Simulation summary

compound & space group & system & theory & remark & result \\
\hline
NiSi2 & Fm-3m, #225 & freestanding 1.55 nm (111) film, 15 atomic layers, both faces Si-terminated and cut 0.78 Å above the next Ni layer & PBEsol on rescaled r2SCAN geometries & not checked against measurements & excess energy with respect to bulk at 0 K 0.129 eV atom⁻¹; (E − E_bulk)/A at 0 K (A the nominal surface area) 1.23 J/m^2 \\
Si(001)-(2×1):H surface (termination intact outside the sites involved) & - & band of the bend of SiH bonded to Cl and two Si (the higher in wavenumber of 2 such; one mode per cell) at the reacting site before the step Cl* + H* → HCl(g) (with both atoms from the first of two neighbouring top atoms that aren't dimerised (SiH-Cl and SiH-H); each site atom also has an outer H), 2.4 nm² cell & DFT-PBEsol & not checked against measurements & infrared intensity I_⊥ (per cell, field perpendicular to the surface plane) 16 km/mol \\
SiI3OC(CH3)(CHC(CH3)(O)) adsorption on Co/Si-terminated CoSi(100) & - & - & optB88-vdW//rev-vdW-DF2 & the same calculation in rev-vdW-DF2 missed its lab check on binding energies; a lower, chelated state may have been missed & Gibbs free energy change on adsorption (harmonic) at 200 °C and 10 Pa -1.25 eV; Gibbs free energy change on adsorption (harmonic) at 300 °C and 10 Pa -0.92 eV; Gibbs free energy change on adsorption (harmonic) at 400 °C and 10 Pa -0.59 eV \\
cluster of 4 silver atoms on a bare (10-10)-oriented wurtzite ZnO substrate & - & lowest heaped or upright form & r2SCAN+rVV10 & - & shortest Ag-Ag internuclear distance in the cluster 2.57 Å; nearest-neighbour distance to surface O 2.18 Å; net Bader charge of the cluster 0.27 e; Hirshfeld-partitioned net spin moment on the supported cluster 0.0 μB; cluster–substrate binding energy excluding the relaxation of the detached cluster (positive = bound) 3.53 eV \\
amorphous In-Ga-Zn oxide (In:Ga:Zn = 10:1:1) & - & O atom (bonded to 4 In; 3.02 Å from the defect) (the lower in coupling of 2 such) at an O vacancy (charge +2; the missing O was bonded to 4 In; nearest metals In at 2.1 Å, In at 2.3 Å, In at 2.7 Å, In at 2.9 Å and In at 3.2 Å) & HSE06 on r2SCAN geometries & such values missed their lab check; a learned potential made the glass & ¹⁷O quadrupolar coupling constant C_Q -2.70 MHz \\
a-In–Ga–Zn–O with cation ratio In:Ga:Zn = 1:3:2 & - & O atom (bonded to 2 Ga and 1 Zn; 3.10 Å from the defect) at an O vacancy holding one H (charge +1; as H on metal; the missing O was bonded to 3 Ga; nearest metals Ga at 1.7 Å, Ga at 2.0 Å, Ga at 2.2 Å, Ga at 3.5 Å and Ga at 3.5 Å) & DFT-r2SCAN & such values missed their lab check; a learned potential made the glass & ¹⁷O quadrupolar coupling constant C_Q 5.94 MHz; EFG asymmetry parameter η 0.70 \\
intralayer N interstitial in free-standing monolayer 2H-MoTe2 & - & - & DFT-HSE06 & the defect holds the carrier little better than the perfect sheet does; the same atoms are lower as another defect; a charge is only barely stable; such values missed their lab check & (-1/0) CTL above the VBM 1.55 eV; (-1/0) CTL below the CBM 0.02 eV; (0/-1) transition level referenced to vacuum -3.66 eV \\
isolated Y⁰–Xe⁰ atom pair & - & lowest electronic state found, spin-unrestricted & scalar-relativistic r2SCAN & - & expectation value of the total spin-squared operator S² at r = 0.8 Å 0.75; expectation value of the total spin-squared operator S² at r = 0.9 Å 0.75; expectation value of the total spin-squared operator S² at r = 1 Å 0.75; expectation value of the total spin-squared operator S² at r = 1.1 Å 0.75; expectation value of the total spin-squared operator S² at r = 1.2 Å 0.75; expectation value of the total spin-squared operator S² at r = 1.3 Å 0.84 \\
Cr substituting for Al at the 180° domain wall on (21-30) in wurtzite AlN & - & an IDB* with a kink every 2½ cells, whose step moves those kinks, charge 0, one defect per 82 Å² of wall & LDA on r2SCAN+rVV10 geometries & not checked against measurements; one structure has almost no gap & E_b to the domain wall (positive if attractive) 0.231 eV; magnitude of ΔE between the domains on either side of the wall 0.001 eV \\
hydrogenated amorphous silicon carbide (a-SiC:H, 42 at.% H, Si40C44H60 cell) & - & reaction Si-Si + HCl → Si-Cl + H-Si of one molecule with one Si-Si bond, at one 2.39 Å bond picked as typical, with the attacked Si bonded to 2 C and 2 Si, and the leaving Si to 1 H, 2 C and 1 Si at angles of 98°, 116° and 116° to the bond & PBE0-D3(BJ) on r2SCAN+rVV10 geometries & barely checked against measurements; the glass is a bond-switching model; probably about 0.2 eV too low, to judge by coupled cluster on molecules & E_TS (vs. free gas + empty glass) 1.33 eV; ΔE‡ relative to the molecule's lowest minimum beside the bond 1.27 eV \\
a-InZnO (In:Zn = 1:3) & - & Zn atom (bonded to 4 O; 3.57 Å from the defect) at an O vacancy holding one H (charge -1; as H on metal; the missing O was bonded to 1 In and 3 Zn; nearest metals Zn at 2.0 Å, Zn at 2.1 Å, Zn at 2.4 Å, In at 2.5 Å and Zn at 3.1 Å) & DFT-r2SCAN & not checked against measurements; a learned potential made the glass; it may ionize in a larger cell; metals trap two of the electrons, and in HSE06 such forms are almost never as stable as charge +1; includes a lasting rearrangement of the glass; without the cell's charged background, about 0.2 eV higher per unit of positive charge; with the core hole its sign may differ & initial-state Zn 1s core-level binding energy shift relative to the Zn average in the defect-free film 0.21 eV; initial-state ΔBE(Zn 1s) vs. the same atom without the defect 0.12 eV \\
XeF2 on Ru(0001)-(1×1)-H with H in fcc hollow sites & - & coverage 0.99 per nm², reacted: split into Xe (unbound), F (on Ru) and HF (with H from the surface, unbound), 2 Xe-F bonds opened & r2SCAN+rVV10 & not checked against measurements; other products may be lower & reactive adsorption energy relative to the gas-phase molecule (negative = exothermic) -4.10 eV \\
amorphous In-Ga-Zn oxide (In:Ga:Zn = 4:1:1) & - & O atom (bonded to 3 In; to 3 In and 1 Ga without the defect; 3.67 Å from the defect) at interstitial H (charge -1; as a hydroxyl; nearest metals In at 2.5 Å, Zn at 2.6 Å, In at 2.7 Å, In at 2.7 Å and In at 3.0 Å) & LAK on r2SCAN geometries & such values missed their lab check; a learned potential made the glass; it may ionize in a larger cell; metals trap two of the electrons, and in HSE06 such forms are almost never as stable as charge +1 & ¹⁷O quadrupolar coupling constant C_Q 4.77 MHz \\
a-GaZnO (Ga:Zn = 5:1) & - & Ga atom (neighbours O at 1.88, 1.89, 1.90 and 2.10 Å; nearest metal Ga at 2.74 Å; 1.93 Å from the defect) with the most spin in its sphere at an O vacancy (charge +1; the missing O was bonded to 3 Ga and 1 Zn; nearest metals Ga at 1.6 Å, Ga at 1.9 Å, Zn at 2.6 Å, Ga at 2.8 Å and Ga at 3.6 Å) & HSE06 on r2SCAN geometries & a learned potential made the glass; this form is never the stable one in HSE06 & spin-up minus spin-down s-electron count in the atomic PAW sphere 0.056 electrons; α minus β p-electron population in the atom's PAW sphere 0.082 electrons; d-projected spin population within the atomic PAW sphere 0.015 electrons \\
a-In–Ga–Zn–O with cation ratio In:Ga:Zn = 2:1:1 & - & O atom (bonded to 1 In and 3 Zn; 3.52 Å from the defect) at an O vacancy holding two H (charge +2; as one H on metal and a hydroxyl; the missing O was bonded to 3 In and 1 Zn; nearest metals Zn at 1.8 Å, In at 2.1 Å, In at 2.4 Å, In at 2.4 Å and Ga at 3.8 Å) & DFT-r2SCAN & such values missed their lab check; a learned potential made the glass & ¹⁷O quadrupolar coupling constant C_Q 3.77 MHz; EFG asymmetry parameter η 0.55 \\
bare C54-TiSi2(001) & - & reaction SiMe3(NMe2) → C5H14NSi* + H* (by C-H scission; SiMe3(NMe2) = (dimethylamino)trimethylsilane), 1.57 nm² cell & r2SCAN+rVV10 & the slab has a lower form & d_TS(C–H) of the bond cleaved in the reaction 1.56 Å; lower bound on the imaginary frequency of the transition state 852 cm-1; ZPE contribution to the energy of the transition state measured from the separated reactants -0.11 eV \\
isolated C⁰–Ar⁰ atom pair & - & lowest electronic state found, classical scattering by the repulsive part of the potential, by centre-of-mass energy & scalar-relativistic PBE0 & not checked against measurements & elastic momentum-transfer cross section Q_m at 100 eV 2.07 Å²; elastic momentum-transfer cross section Q_m at 300 eV 1.11 Å²; elastic momentum-transfer cross section Q_m at 1000 eV 0.439 Å²; elastic momentum-transfer cross section Q_m at 3000 eV 0.168 Å² \\
In⁻ + PH3 channel in DEA to In(PH3) in the gas phase & - & - & B2GP-PLYP-D3(BJ)//ωB97X-D3(BJ) & not checked against measurements; an atom's spin-orbit lowering may be too small & thermochemical onset at 0 K -0.09 eV \\
the aqueous cleavage of the Si-N bond of SiF3-NH2 (a cluster model of silicon nitride) by water (helped by H3PO4) & - & 3 further explicit waters, etchant at 1 mol/L, associative path & PBE0-D3(BJ)/SMD//B3LYP-D4 & this method missed its lab check; no saddle was found, so a constrained structure stands in for it & ΔG of TS1 for Si-O bond formation at 25 °C with respect to the separate reactants 29.7 kJ/mol \\
dissociative electron ionisation of an isolated Ni(CO)3(N2) molecule into Ni(CO)2(N2)⁺, neutral CO and 2 outgoing electrons & - & - & ωB97M-V//ωB97X-D3(BJ) & not checked against measurements; far from the other functionals; the double hybrid and the other functionals disagree & thermochemical onset at 0 K 8.18 eV \\
lone F adatom on free-standing phosphorene-like (puckered) monolayer GeS & - & - & dielectric-dependent range-separated hybrid r2SCAN & one charge is never the lowest in HSE06 (negative U); such values missed their lab check & (0/+1) CTL above the VBM 1.76 eV; (0/+1) CTL below the CBM 1.70 eV; (+1/0) transition level referenced to vacuum -4.38 eV; (-1/0) CTL above the VBM 1.43 eV; (-1/0) CTL below the CBM 2.03 eV; (0/-1) transition level referenced to vacuum -4.71 eV \\
the gas-phase reaction SnCl3(NCO) → SnCl3 + NCO & - & - & ωB97M(2)//PBE0-D3(BJ) & not checked against measurements & DH_298 (bond dissociation enthalpy) 351.3 kJ/mol \\
bare monoclinic WO3(001) & - & reaction MoO2Cl2 → MoO2Cl* + Cl* (dissociative adsorption), 1.08 nm² cell & RPBE//r2SCAN+rVV10 & r2SCAN+rVV10 missed its lab check on barriers & E_a from the adsorbed state 0.91 eV; transition state energy with respect to the isolated reactants 1.15 eV; barrier for the reverse reaction 0.09 eV; overall barrier height, largest energy difference between any state and a later, higher one 1.15 eV \\
SiH2F* → SiHF* + H* on the Si-terminated NbSi2(10-12) surface & - & - & RPBE//rev-vdW-DF2 & not checked against measurements; the surface itself rearranges & energy of reaction with all species adsorbed separately -0.31 eV \\